First-principles data

tetragonal As4 Cd1 In2 Sn1 (I-4, no. 82)
functional: r2SCAN+rVV10
modulus of elasticity in shear: 27 GPa
Young's modulus: 70 GPa

Na7LuSeS (P3m1)
functional: DFT-r2SCAN
modulus of elasticity in shear: 7 GPa
Young's modulus: 18 GPa

rhombohedral Al3 Cr1 Mg2 S8 (R-3m, no. 166)
functional: DFT-r2SCAN
modulus of elasticity in shear: 40 GPa
Young's modulus: 104 GPa

cubic Co6 Ga1 W1 (Fm-3m, no. 225)
functional: DFT-r2SCAN
modulus of elasticity in shear: 83 GPa
Young's modulus: 219 GPa

hexagonal Na1 Se2 Ta1 (P63/mmc, no. 194)
functional: r2SCAN+rVV10
modulus of elasticity in shear: 49 GPa
Young's modulus: 121 GPa

trigonal C2 Lu3 (P-3m1, no. 164)
functional: r2SCAN+D4
modulus of elasticity in shear: 53 GPa
Young's modulus: 128 GPa

rhombohedral Li2 N7 Sc2 Y4 (R-3m, no. 166)
functional: DFT-r2SCAN
modulus of elasticity in shear: 105 GPa
Young's modulus: 257 GPa

BaCu9Au4 (I4/mcm)
functional: DFT-r2SCAN
modulus of elasticity in shear: 38 GPa
Young's modulus: 103 GPa

tetragonal Ba3 Nb2 O7 (I4/mmm, no. 139)
functional: DFT-r2SCAN
modulus of elasticity in shear: 70 GPa
Young's modulus: 179 GPa

triclinic Cs3 F16 O2 P3 (P-1, no. 2)
functional: r2SCAN+rVV10
modulus of elasticity in shear: 9 GPa
Young's modulus: 24 GPa

rhombohedral C1 Cu1 Ta2 (R-3m, no. 166)
functional: DFT-r2SCAN
modulus of elasticity in shear: 61 GPa
Young's modulus: 166 GPa

orthorhombic Ca1 Ir1 O3 (Pnma, no. 62)
functional: DFT-r2SCAN
modulus of elasticity in shear: 71 GPa
Young's modulus: 191 GPa

Si7N9 (P21/m)
functional: DFT-r2SCAN
modulus of elasticity in shear: 95 GPa
Young's modulus: 240 GPa

monoclinic C3 Sc2 W1 (C2/m, no. 12)
functional: DFT-r2SCAN
modulus of elasticity in shear: 165 GPa
Young's modulus: 393 GPa

triclinic Mo1 S3 Se2 Sn1 Ta2 Te1 (P-1, no. 2)
functional: DFT-r2SCAN
modulus of elasticity in shear: 41 GPa
Young's modulus: 100 GPa

hexagonal As2 Hf1 Se1 Ta2 (P-6m2, no. 187)
functional: DFT-r2SCAN
modulus of elasticity in shear: 91 GPa
Young's modulus: 230 GPa